Calculated properties

When the interface between W(110) and thortveitite-structured Sc2Si2O7(110) is calculated with r2SCAN+rVV10 with HSE06 band edges, the electron barrier is 1.88 eV.
We ran r2SCAN+rVV10 with HSE06 band edges on I41md NbP(101) on Fm-3m HfO2(111) (remark: this method failed a lab check: a barrier's change between two metals on one substrate) and found that its electron barrier is 1.57 eV and its hole barrier is 3.86 eV.
When the interface between Ni(001) and zircon-structured YVO4(100) is calculated with r2SCAN+rVV10 with HSE06 band edges, the electron barrier is 0.46 eV.
We ran r2SCAN+rVV10 with HSE06 band edges on ML WSSe (Se side down)/Cu(110) (remark: this method failed a lab check: a barrier's change between two contacts, against spectra) and found that its electron barrier is 0.765 eV and its hole barrier is 1.165 eV.
We ran r2SCAN with HSE06 band edges on ErS/β-Ga2O3(001) (remark: this method failed its lab check; 4f levels left out) and found that its electron barrier is -0.07 eV and its hole barrier is 4.25 eV.
We ran r2SCAN+rVV10 with HSE06 band edges on ML PdS2/TiC(100) (remark: this method failed a lab check: a barrier's change between two contacts, against spectra) and found that its electron barrier is 0.568 eV and its hole barrier is 1.669 eV.
When Mo3Si/Si(001), with interfacial H is calculated with r2SCAN with HSE06 band edges (remark: this method failed its lab check), the electron barrier is 0.58 eV and the hole barrier is 0.53 eV.
We ran r2SCAN with HSE06 band edges on Yb3Ge5 on GaN(000-1) (remark: this method failed its lab check) and found that its electron barrier is 1.06 eV and its hole barrier is 2.09 eV.
When cubic ZrRh3(110) on top of orthorhombic Bi2Al4O9(010) is calculated with r2SCAN+rVV10 with HSE06 band edges (remark: this method failed a lab check: a barrier's change between two metals on one substrate), the electron barrier is 1.22 eV and the hole barrier is 2.64 eV.
When the interface between TiN(001) and rock salt-structured SrO(001) is calculated with r2SCAN+rVV10 with HSE06 band edges, the electron barrier is 1.37 eV.
We ran r2SCAN with HSE06 band edges on Pt/AlGaAs2(110) (remark: this method failed a lab check: a barrier's change between two contacts on one III–V crystal; this method failed a lab check: a barrier's change between two nitrides or other such compounds on Si or Ge) and found that its electron barrier is 1.10 eV and its hole barrier is 0.64 eV.
When MoSi2/Ga2AsSb(110) is calculated with r2SCAN with HSE06 band edges (remark: this method failed a lab check: a barrier's change between two contacts on one III–V crystal; this method failed a lab check: a barrier's change between two nitrides or other such compounds on Si or Ge), the electron barrier is 0.09 eV and the hole barrier is 0.33 eV.
We ran r2SCAN with HSE06 band edges on RhSi/AlP(001) (remark: this method failed a lab check: a barrier's change between two contacts on one III–V crystal; this method failed a lab check: a barrier's change between two nitrides or other such compounds on Si or Ge) and found that its electron barrier is 0.90 eV and its hole barrier is 1.36 eV.
When Pm-3m NdHg(110) on I41/amd HfSiO4(101) is calculated with r2SCAN+rVV10 with HSE06 band edges (remark: this method failed a lab check: a barrier's change between two metals on one substrate; 4f levels left out), the electron barrier is 2.30 eV and the hole barrier is 4.99 eV.
We ran r2SCAN with hybrid band edges on amorphous SiO2 on GaN (remark: a learned potential made the glass; this method failed a lab check: barrier for electrons) and found that its electron barrier is 3.741 eV. As measured, the interface of GaN with SiO2 (amorphous) has a conduction band offset of 3.6 eV (in size, film).
When I4/mcm CuAl2(110) on Pbcm PbO(100) is calculated with r2SCAN+rVV10 with HSE06 band edges (remark: this method failed a lab check: a barrier's change between two metals on one substrate), the electron barrier is 0.41 eV and the hole barrier is 2.49 eV.
We ran r2SCAN+rVV10 with HSE06 band edges on tetragonal Ni2B(101) on top of hexagonal InGaO3(10-10) (remark: this method failed a lab check: a barrier's change between two metals on one substrate) and found that its electron barrier is 0.40 eV and its hole barrier is 2.90 eV.
We ran r2SCAN with hybrid band edges on a-Hf0.6Si0.4O1.71N0.19 on 4H-SiC (remark: a learned potential made the glass; this method failed a lab check: barrier for electrons) and found that its electron barrier is 1.444 eV.
We ran r2SCAN with HSE06 band edges on HfC on β-Ga2O3(010) (remark: this method failed its lab check) and found that its electron barrier is 0.08 eV and its hole barrier is 4.11 eV.
When the interface between In(101) and B-type pentoxide-structured Nb2O5(110) is calculated with r2SCAN+rVV10 with HSE06 band edges, the electron barrier is 0.64 eV.
When NiGa on AlN(000-1) is calculated with r2SCAN with HSE06 band edges (remark: this method failed its lab check), the electron barrier is 2.40 eV and the hole barrier is 3.21 eV.
When Fm-3m ZrN(100) on R-3m NaLuS2(0001) is calculated with r2SCAN+rVV10 with HSE06 band edges (remark: this method failed a lab check: a barrier's change between two metals on one substrate), the electron barrier is 0.55 eV and the hole barrier is 2.70 eV.
We ran r2SCAN with HSE06 band edges on TiCu2Al on Ga2AsSb(110) (remark: this method failed its lab check) and found that its electron barrier is -0.15 eV and its hole barrier is 0.56 eV.
We ran r2SCAN+rVV10 with HSE06 band edges on P63/mmc Ti2AlC(0001) on Fm-3m Rb2Se(111) (remark: this method failed a lab check: a barrier's change between two metals on one substrate) and found that its electron barrier is 0.40 eV and its hole barrier is 2.23 eV.
When MoRh3 on ZnTe(001) is calculated with r2SCAN with HSE06 band edges (remark: this method failed its lab check), the electron barrier is 1.54 eV and the hole barrier is 0.41 eV.
We ran r2SCAN with HSE06 band edges on TiIr on β-Ga2O3(001) (remark: this method failed its lab check) and found that its electron barrier is -0.02 eV and its hole barrier is 4.20 eV.
When ZrVSi/Ge(111) is calculated with r2SCAN with HSE06 band edges (remark: this method failed its lab check), the electron barrier is 0.37 eV and the hole barrier is 0.28 eV.
We ran r2SCAN+rVV10 with HSE06 band edges on the interface between Sn(100) and β-YF3-structured YF3(010) and found that its electron barrier is 3.77 eV.
We ran r2SCAN+rVV10 with HSE06 band edges on the interface between Pt3Sn(111) and matlockite-structured LaOBr(001) and found that its electron barrier is 2.11 eV.
When hexagonal C(0001) on top of hexagonal Ba4Ta2O9(0001) is calculated with r2SCAN+rVV10 with HSE06 band edges (remark: this method failed a lab check: a barrier's change between two metals on one substrate), the electron barrier is 4.75 eV and the hole barrier is 0.85 eV.
When HfGe/diamond(001) is calculated with r2SCAN with HSE06 band edges (remark: this method failed its lab check), the electron barrier is 3.64 eV and the hole barrier is 1.65 eV.
When a-Y0.7Ti0.3O1.65 on 4H-SiC is calculated with r2SCAN with hybrid band edges (remark: a learned potential made the glass; this method failed a lab check: barrier for electrons), the electron barrier is -0.133 eV.